DFT results

Q: What does rev-vdW-DF2 give for the reaction CH3CH(CH3)OH* → CH3CH(CH3)O* + H* on Ir(111) precovered with 2.5 Me-amd per nm² (1.61 nm² cell, Me-amd: N,N'-dimethylacetamidinate)?
A: The O–H distance in the transition state, breaking bond is 1.39 Å, the ν‡ (magnitude of the imaginary frequency, fixed slab) is 1046 1/cm, the net charge on the adsorbate at the saddle point (Bader partitioning) is -0.24 e and the ZPVE correction to the forward barrier height is -0.19 eV.

Q: What does rev-vdW-DF2 give for the elementary step CH₃OH* → CH₃O* + H* on I-covered Mo(321) with 6.3 preadsorbed I atoms per nm² (1.11 nm² cell) (remark: the layer rearranges into a higher form than its reference, and a lower one may exist)?
A: The O–H distance in the transition state, breaking bond is 1.30 Å, the ν‡ (magnitude of the imaginary frequency, fixed slab) is 1435 1/cm, the net charge on the adsorbate at the saddle point (Bader partitioning) is -0.41 e and the ZPVE correction to the forward barrier height is -0.19 eV.